DFT results

When tetragonal YVRu2 (P4/mmm) is calculated with r2SCAN, the mean Y Bader volume is 14.1 Å³, the mean V Bader volume is 9.7 Å³ and the mean Ru Bader volume is 20.8 Å³.
We ran r2SCAN+rVV10 on recoil-free γ-ray resonance absorption by tin-119 in rhombohedral Cs3Ce3SnSe8 (R-3m) and found that its Sn Mössbauer isomer shift with respect to CaSnO3 or SnO2 is 2.26 mm/s, its tin quadrupole splitting Δ is 0.09 mm/s, its principal component of the electric field gradient at the tin site is -1.12 ×10²¹ V/m² and its (Vxx − Vyy)/Vzz at the Sn site is 0.00.
When MoSi (Cmcm) is calculated with r2SCAN, the mean Mo Bader volume is 15.0 Å³ and the mean Si Bader volume is 13.1 Å³.
We ran HSE06 on C10H10Cl6CoN2 (P-1) and found that its theoretical direct band gap is 3.45 eV.
We ran r2SCAN+rVV10 on monoclinic FrSb2 (C2/m) and found that its formation energy relative to the convex hull is 0.0 meV per atom, its calculated density is 5.81 g/cm3 and its heat of formation with spin-orbit effects included is -0.415 eV per atom.
We ran r2SCAN on monoclinic ZrTaPt4 (C2/m) and found that its C_abs/V of a small sphere in water (400–700 nm) is 6.6 μm²/μm³ and its C_abs/V of a small sphere in water (700–1350 nm) is 5.8 μm²/μm³.
When rhombohedral RbNa2InF6 (R3) is calculated with r2SCAN shifted to the HSE06 gap, the RI at 589 nm (polarization ⊥ c) is 1.41 and the c-axis refractive index at 589 nm is 1.40.
When tetragonal La2Pt6GaB (I4mm) is calculated with r2SCAN, the mean La Bader volume is 19.4 Å³, the mean Pt Bader volume is 20.9 Å³, the mean Ga Bader volume is 11.3 Å³ and the mean B Bader volume is 7.5 Å³.
We ran HSE06 on tetragonal K2SrPuF8 (I-4m2) and found that its theoretical direct band gap is 3.95 eV.
We ran r2SCAN on hexagonal Zr6SnO2F22 (P6_3mc) and found that its principal component of the electric field gradient at the tin site is -1.61 ×10²¹ V/m² and its (Vxx − Vyy)/Vzz at the Sn site is 0.00.
We ran r2SCAN on orthorhombic NiIn2 (Fddd) and found that its Ni–In nearest-neighbor distance is 2.65 angstrom.
When monoclinic AgBS2 (C2/c) is calculated with r2SCAN+rVV10, the me* is 0.69 m_0.